1. reduced-density amorphous InGaZnO$_{4}$ (ρ = 5.53 g cm⁻³), Ga atom (with a share of the trapped electrons; neighbours O at 1.87, 1.91 and 1.96 Å; nearest metal Zn at 2.61 Å; 1.46 Å from the defect) at an O vacancy (charge 0; the missing O was bonded to 1 In, 1 Ga and 1 Zn; nearest metals Ga at 1.5 Å, Zn at 1.7 Å, In at 2.1 Å, Ga at 2.8 Å and Ga at 3.3 Å): HSE06 on r2SCAN geometries (remark: such values missed their lab check; a learned potential made the glass) quadrupole coupling C_Q of ⁷¹Ga -18.7 MHz, field-gradient asymmetry η 0.52